With HSE06 on r2SCAN+rVV10 geometries, we obtain for antipolar orthorhombic (Pbca) Hf0.5Zr0.5O2 where Sr occupies 3.12% of the cation sites and the O sublattice has 1.56% compensating and 1.56% uncompensated vacancies (fully relaxed Zr16Hf15SrO62 supercell, one special quasi-random structure) (remark: not checked against measurements) an offset of the highest occupied level from that of the polar Pca2_1 phase, aligned at the anions of 0.08 eV and a conduction band edge relative to that of the polar Pca21 phase, with levels aligned at the anions of 0.04 eV.